First-principles data

formula; case; theory; remark; segregation energy from the tenth atomic layer to the second atomic layer (negative if favourable) [eV]; segregation energy from the tenth atomic layer to the fourth atomic layer (negative if favourable) [eV]; segregation energy from the tenth atomic layer to the sixth atomic layer (negative if favourable) [eV]; segregation energy from the tenth atomic layer to the eighth atomic layer (negative if favourable) [eV]
GaP(001) 2×2 surface under H coverage; neutral Cd atom on Ga's site, one hydrogen atom per dimer, 1.18 nm² surface cell; r2SCAN+rVV10; this method missed its lab check; -0.51; -0.42; 0.02; -0.08